Calculated properties

Crystal	Symmetry	Theory	Pb–neighbour distance averaged over the 15 closest atoms [Å]
Mo₂SnPb₃	Fmm2	r²SCAN	3.367